Simulation summary

Ir$_4$Fe$_3$ (space group I4/mmm) was studied in r²SCAN, where its 3d orbital population per Fe atom (occupied states) equals 6.6, its centroid of the occupied Fe 3d PDOS (E$_F$ = 0) equals -3.25 eV, its 5d orbital population per Ir atom (occupied states) equals 8.0 and its centroid of the occupied Ir 5d PDOS (E$_F$ = 0) equals -3.51 eV.
Within r²SCAN, NASICON-type SrZr$_4$P$_6$O$_{24}$ is found to have a 4d orbital population per Zr atom (occupied states) of 1.7, a barycentre of the filled part of the Zr 4d band referenced to the valence band edge E$_v$ of -3.75 eV, a 3p orbital population per P atom (occupied states) of 1.0, a barycentre of the filled part of the P 3p band referenced to the valence band edge E$_v$ of -4.89 eV, a 2p orbital population per O atom (occupied states) of 5.0 and a barycentre of the filled part of the O 2p band referenced to the valence band edge E$_v$ of -2.56 eV.
Within r²SCAN, VYCa$_2$O$_6$ (space group P2$_1$/c) is found to have a formation energy of -3.19 eV per atom.
PtSmF$_7$ (space group P2$_1$/c) was studied in r²SCAN (remark: 4f levels left out), where its energy above hull (E$_{hull}$) equals 0.0 meV atom⁻¹, its density equals 6.04 g cm⁻³ and its SOC-corrected formation energy equals -2.854 eV per atom.
Within r²SCAN, Co$_5$MnHf$_6$ (space group Cmmm) is found to have a D(E$_F$) of 0.47 per eV per atom.
NiSrBaF$_6$ (space group P-31c) was studied in r2SCAN+U, where its bulk-to-shear modulus ratio equals 2.99, its speed of longitudinal sound waves equals 4.40 km s⁻¹, its v$_t$ equals 2.12 km s⁻¹, its mean sound velocity v$_m$ equals 2.38 km s⁻¹, its Debye temperature θ$_D$ equals 272 K and its minimum lattice thermal conductivity κ$_{min}$ equals 0.71 W m-1 K-1.
Within r²SCAN, Pd$_3$RhSr$_2$Sb$_4$ (space group P-4m2) is found to have an EFG V$_{zz}$ (Sr) of -0.61 ×10²¹ V/m², a strontium electric field gradient (EFG) asymmetry parameter of 0.89, a Sr quadrupolar coupling magnitude of 4.53 MHz, a highest NQR transition frequency for Sr of 0.704 MHz, an EFG V$_{zz}$ (Rh) of 0.19 ×10²¹ V/m² and a rhodium electric field gradient (EFG) asymmetry parameter of 0.00.
Within r²SCAN, Rh6PrGe4 (space group P-6m2, No. 187) is found to have a formation energy of -0.77 eV per atom.
Cu$_3$Ho$_2$RbS$_5$ (space group Cmcm) was studied in r2SCAN shifted to the HSE06 gap, where its refractive index n along [100] at λ = 589 nm equals 2.74, its refractive index along the b axis at 589 nm equals 2.75 and its index of refraction along c at a wavelength of 589 nm equals 2.87.
The Mössbauer signal from 119Sn nuclei in SnZn$_2$SiAs$_4$ (space group I-4) was studied in r²SCAN, where its Sn IS vs. CaSnO$_3$ or SnO$_2$ equals 1.81 mm/s, its Mössbauer quadrupole splitting of tin equals 0.07 mm/s, its EFG V$_{zz}$ (Sn) equals -0.87 ×10²¹ V/m² and its tin electric field gradient (EFG) asymmetry parameter equals 0.00.
C$_4$H$_8$N$_2$NiO$_6$ (space group P2$_1$/c) was studied in HSE06, where its theoretical direct gap E$_g$^dir equals 5.70 eV.
V$_3$Nb$_3$Sb$_2$ (space group R32) was studied in r²SCAN, where its L* equals 81, its a* (CIELAB colour) equals 0.00, its b* equals 2 and its C*$_{ab}$ equals 2.